DFT results

C4H8N10O8 (space group P-1), at 1.5 GPa; HSE06+D3(BJ); calculated direct band gap: 3.791 eV; orientationally averaged effective hole mass (harmonic average): 4.430 m0
orthorhombic scandium manganese sulfide (ScMnS3) (space group #62); MS1 (remark: doubtful: it includes the strain energy of another functional's geometry); formation energy: -1.34 eV per atom
trigonal tungsten molybdenum nitride (WMo5N3) (space group #156), +3% biaxial strain in the (0001) plane, other dimensions held; PBEsol; electronic density of states near the Fermi level (within about 0.2 eV): 0.618 states/eV per atom; ΔE vs. the undeformed cell: 46.60 meV per atom; avg. in-plane stress (+ = tension): 19.46 GPa
hexagonal Mg-Hf compound MgHf5 (space group #189); OFR2; electronic density of states near the Fermi level (within about 0.2 eV): 0.862 states/eV per atom
trigonal GaAlPAs (space group #156), -1.5% biaxial strain in the (0001) plane; HSE06; electron effective mass m*: 0.26 m0
monoclinic V2Se3SH2 (space group #8); r2SCAN+D3(BJ); orientationally averaged effective hole mass (harmonic average): 1.750 m0; energy relative to the Pm ordering: -0.717 meV per atom
orthorhombic Nb-V-Ni compound Nb2VNi (space group #40), -1.6% uniaxial strain along [010]; HSEsol+SOC; electronic density of states near the Fermi level (within about 0.2 eV): 0.708 states/eV per atom
NiCuAl (space group Imma), at 3 GPa; r2SCAN; electronic density of states near the Fermi level (within about 0.2 eV): 0.475 states/eV per atom